Calculated properties

We ran HSE06-D3(BJ)//r²SCAN+rVV10 on the reaction [C4H9S]* + InMe3 → Me* + [C4H9S]InMe2 (InMe3 = trimethylindium) at a full inhibitor layer of butanethiol (bound by BuSH + OH* → C4H9S* + H2O; 3.3 per nm²), less one molecule per cell, on amorphous HfO2 with 6.7 OH/nm² (1.19 nm² periodic slab model) (remark: not checked against measurements; one patch of a glass that a learned potential made) and found that its reaction energy between isolated reactants and isolated products is 1.96 eV.

When the reaction [C3H3N2]* + Ru(tmm)(CO)3 → [C3H3N2]Ru(tmm)(CO)2* + CO (Ru(tmm)(CO)3 = tricarbonyl(trimethylenemethane)ruthenium) at a full inhibitor layer of imidazole (bound by imidazole → C3H3N2* + ½ H2; 4.4 per nm²), less one molecule per cell, on clean Ru(0001) (supercell area 1.57 nm², p_gas = 10 Pa) is calculated with transition-state theory on rev-vdW-DF2//r²SCAN+rVV10 (remark: not checked against measurements; from a constrained structure, not a true saddle; other bonds change too; the top may be a constrained point on the way into the layer; with estimated vibrations), the common logarithm of the net per-site reaction rate in s⁻¹ at 150 °C, competition from other reactions ignored is -14.4, the common logarithm of the net per-site reaction rate in s⁻¹ at 250 °C, competition from other reactions ignored is -11.9 and the common logarithm of the net per-site reaction rate in s⁻¹ at 350 °C, competition from other reactions ignored is -10.1.

When bis(cyclopentadienyl)nickel adsorbed on methylated amorphous SiO2 with 2.8 × 10¹⁴ Si-CH3/cm² and 1.4 × 10¹⁴ OH/cm² (SiOCH model) (supercell area 1.45 nm², p_gas = 10 Pa) is calculated with transition-state theory on ωB97M-V//r²SCAN+rVV10 (remark: not checked against measurements; one patch of a glass that a learned potential made; the slab may have a lower form), the log10(θ) at adsorption-desorption equilibrium for the intact molecule, 250 °C, reactions ignored is -6.7.

We ran transition-state theory on optB88-vdW//r²SCAN+rVV10 on the reaction Ta(NtBu)(NMe2)3 → C10H26N4Ta* + H* (by C-H scission; Ta(NtBu)(NMe2)3 = (tert-butylimido)tris(dimethylamido)tantalum) at a full inhibitor layer of aniline (bound by aniline → C6H6N* + ½ H2; 2.7 per nm²), less one molecule per cell, on clean W(110) (supercell area 1.48 nm², p_gas = 10 Pa) (remark: not checked against measurements; with estimated vibrations) and found that its base-10 logarithm of the reverse rate coefficient in s⁻¹ at 250 °C is 5.8 and its base-10 logarithm of the reactive sticking coefficient, 250 °C is -4.4.